Sr2SiO3Cl2 (I4/m, tetragonal) / r2SCAN / D_calc 3.58 g/cc / ΔE vs. competing phases -15 meV per atom / cohesive energy of the solid 5.55 eV atom⁻¹